Computed values

| Compound | Symmetry | Functional | Net moment [μB per atom] |
|---|---|---|---|
| Nb2Mn3Ru | C2/m | DFT (r2SCAN) | 0.00 |